## Ru-Al compound RuAl [Pm$\bar{3}$m, no. 221], Os in solid solution, rich limits set by the pure elements or spontaneous vacancies, ignoring other compounds
r2SCAN results
remark: this method missed its lab check
activation energy for Ru-vacancy-mediated diffusion at equilibrium under Ru-rich conditions, referenced to the most stable site: 4.26 eV
equilibrium E$_a$ for Ru-vacancy-assisted diffusion from the ground-state site, Al-rich: 2.83 eV